monoclinic CdZn3S3Te in Cm, No. 8
functional: PET-MAD-S 1.6+D3(BJ) (machine-learned potential)
remark: without LO-TO splitting
highest Γ-point phonon frequency: 310 cm^-1